Calculated properties

the Ti₄C(101̄1) surface (No. 166) (10.3 Å thick film) was studied in DFT-r2SCAN, where its density of states within about 0.2 eV of the Fermi level equals 0.969 states/eV per atom.

Within DFT-PBEsol, Mn-site Zn in Heusler Co₂MnGa (site fraction 1/8) is found to have a density of states within about 0.4 eV of the Fermi level of 0.773 states/eV per atom, a spin polarisation near the Fermi level of 46.60 %, a net spin moment of the cell of 28.05 μB and a largest spin moment on one atom of 2.691 μB.